Calculations on Pd₄Hf₃ (space group R3̄, #148) with r²SCAN yield a formation energy of -0.73 eV/atom.

With HSE, we obtain for CuGeAsTe (space group R3m, #160) a formation energy of -0.08 eV/atom.

With r²SCAN, we obtain for Pd4Au (space group Immm) a formation energy of -0.03 eV/atom.

With r²SCAN, we obtain for Ga₃Fe₂ (space group P3̄m1, #164) a formation energy of -0.10 eV/atom.

With r²SCAN, we obtain for Al₆Fe₆Hf (space group Immm, #71) a formation energy of -0.33 eV/atom.

With HSE06+D3, we obtain for InYSe₃ (space group Cmc2₁, #36) a formation energy of -1.34 eV/atom.

Calculations on Ga₃IrY₃ (space group Cmcm, #63) with r²SCAN yield a formation energy of -0.79 eV/atom.

Calculations on IrFe (space group Pm3̄m, #221) with r²SCAN yield a formation energy of -0.20 eV/atom.

With r²SCAN, we obtain for LaGaTe2 (space group R-3m) a formation energy of -1.15 eV/atom.

Calculations on Fe3CoGa (space group Cm) with r²SCAN yield a formation energy of -0.12 eV/atom.

With r²SCAN, we obtain for LaPt6B2 (space group P6/mmm) a formation energy of -0.76 eV/atom.

With r2SCAN+rVV10, we obtain for InSiS3 (space group P-31m) a formation energy of -0.73 eV/atom.

Calculations on Ca4S3 (space group Pm-3m) with rev-vdW-DF2 yield a formation energy of -1.91 eV/atom.

With HSE, we obtain for Bi3ScS6 (space group R-3) a formation energy of -0.76 eV/atom.

With r²SCAN, we obtain for Al₂InSc₂ (space group P4/mbm, #127) a formation energy of -0.45 eV/atom.

With optB86b-vdW, we obtain for Bi₂As₂Se₃ (space group R3̄m, #166) a formation energy of -0.22 eV/atom.

Calculations on InRh₃ (space group P6₃/mmc, #194) with r²SCAN yield a formation energy of -0.20 eV/atom.

With r²SCAN, we obtain for Ti₂ON (space group P4/mmm, #123) a formation energy of -2.25 eV/atom.

Calculations on V₃Rh₂GaO₁₂ (space group P1̄, #2) with r2SCAN+U yield a formation energy of -1.91 eV/atom.

With r2SCAN+rVV10, we obtain for Ga₂InP₃ (space group Imm2, #44) a formation energy of -0.44 eV/atom.

With HSE, we obtain for MoMg₃N₄ (space group Pmn2₁, #31) a formation energy of -0.84 eV/atom.

Calculations on Ca₃Te₂S (space group C2/c, #15) with r2SCAN+rVV10 yield a formation energy of -2.06 eV/atom.

Calculations on GaCu₃Ca₄ (space group Pmm2, #25) with r2SCAN+rVV10 yield a formation energy of -0.18 eV/atom.

Calculations on lead(IV) sulfide (space group P3̄m1, #164) with HSE06+D3 yield a formation energy of -0.01 eV/atom.